Formula & Space group & Method & Total magnetic moment per atom [μ_B/atom] \\
\hline
LaCeCu₂Ge₂ & #187 & HSE12s & 0.2 \\